| Formula | Theory | Remark | Result |
|---|---|---|---|
| t-HfO$_{2}$(001)/barium sulfide (100) stack | r2SCAN+rVV10 | - | W$_{sep}$ 0.839 J m⁻²; minimum atom–atom distance between film and substrate 2.42 Å; interface dipole 1.77 eV |
| Fm-3m BaS(100) on Pnma GeS(100) | r2SCAN+rVV10 | - | W$_{sep}$ 0.555 J m⁻²; minimum atom–atom distance between film and substrate 2.59 Å; interface dipole -1.24 eV |
| platinum diselenide (0001)/potassium hydride (110) stack | r2SCAN+rVV10 | this method failed a lab check: work of separation | W$_{sep}$ 0.294 J m⁻² |
| P21/c Ca3WO6(001) on Fd-3m Si(110) | r2SCAN+rVV10 | - | W$_{sep}$ 1.66 J m⁻²; minimum atom–atom distance between film and substrate 1.68 Å; interface dipole -2.96 eV |